Compound; Symmetry; System; Method; Result
MgIn10Se10S6; Pnnm, no. 58; -; r2SCAN+rVV10; formation energy per atom -0.76 eV/atom
LaLu(BO3)2; Pmc21, no. 26; (111) surface; r²SCAN; specific surface energy 1.10 J/m^2
Mn2Fe7Si3; P21/m, no. 11; (010) surface; r²SCAN; vacuum work function 4.63 eV
Si4B4O7N4H2; C2; -; DD-r2SCANH; Eg^dir − Eg (DD-r2SCANH) 0.55 eV